{"compound": "chlorine-terminated germanium (100) in the 2×1 reconstruction (one Cl at each end of every dimer)", "system": "recoil ejection of GeCl from the surface, whole GeCl group kicked along the outward surface normal, 3 Ge–Ge bonds to the surface, group's Ge atom 2.03 Å below the topmost atom, 1.28 nm² cell, 0 K", "method": "r²SCAN", "mean length of its Ge-Ge bonds to the surface (before the kick) [Å]": 2.47, "Ge-Cl bond length within the group (before the kick) [Å]": 2.16, "total QTAIM charge of the group prior to recoil [e]": -0.01}